Calculated properties

- C2H12F6N6Ti (No. 12), +2.4% biaxial strain in (001), no Poisson relaxation: r2SCAN+rVV10 (remark: doubtful) hole conductivity effective mass (directional harmonic mean) 2.314 m₀
- Lu2Co3NiSi4 (I212121): HSE06 (remark: doubtful: it includes the strain energy of another functional's geometry) formation enthalpy -0.69 eV/atom
- IrY6O12 (No. 148), +4.5% uniaxial deformation along [0001]: optPBE-vdW magnetic moment 0.16 Bohr magnetons per atom
- PdCu3Ca2Ge2P2 (No. 5): r2SCAN mean Cu-site bond distance (CN = 4) 2.420 Å
- AgCuSc2O4 (No. 12), P = 4.5 GPa: PET-MAD-S 1.6 (machine-learned potential) average volume per atom 12.8 Å³ per atom
- Ti17O47 (No. 10): PBEsol+SOC magnetic moment 0.41 Bohr magnetons per atom
- Ga5In2P7 (No. 160): PET-OMat-S+D3(BJ) (machine-learned potential) shear modulus (VRH average) 41.62 GPa, Hill-averaged Young's modulus 105.5 GPa, C11 136.5 GPa, C12 46.30 GPa, C13 39.33 GPa, C33 156.1 GPa
- NbVO4 (No. 65): r2SCAN formation enthalpy -2.82 eV/atom